Q: What does AM05 give for Ir6Ge2Si in P-62m?
A: The calculated bandgap energy is 0.00 eV.

Task: estimate the HSE result for V3GaC in Pm-3m.
Answer: calculated bandgap energy 0.00 eV

Q: What does HSE give for AlB4NP4 in R3m?
A: The calculated bandgap energy is 0.00 eV.

Task: estimate the SOGGA11 result for TiHf2VO8 in C222.
Answer: calculated bandgap energy 0.00 eV

Task: estimate the HSE result for InAl5As5Sb in Cm (uniaxial strain ε = +0.8% along [010]).
Answer: calculated bandgap energy 1.72 eV

Task: estimate the HSE result for B8 BeTe (under 20 GPa).
Answer: calculated bandgap energy 0.00 eV
In experiments on BeTe (F-43m) at ambient pressure, the band gap is 2.8 eV (indirect).

Task: estimate the HSE result for RbAgSiCl6 in P312 (under 4 GPa).
Answer: calculated bandgap energy 4.29 eV

Q: What does GGA-PBEsol give for Au2InBi in P4/mmm (uniaxial strain ε = -0.75% along [100])?
A: The calculated bandgap energy is 0.00 eV.

Task: estimate the rev-vdW-DF2 result for RuO4 in C2/c (ε_biax = -2% in the (100) plane).
Answer: calculated bandgap energy 2.28 eV

Q: What does vdW-DF-C09 give for TiTaCo2Al4 in Pmm2?
A: The calculated bandgap energy is 0.00 eV.

Task: estimate the DD-RSH-CAM result for Na2CdGeO4 in I-4.
Answer: calculated bandgap energy 5.67 eV

Q: What does HSE give for Y3AlTe6 in R-3 (at 2 GPa)?
A: The calculated bandgap energy is 0.84 eV.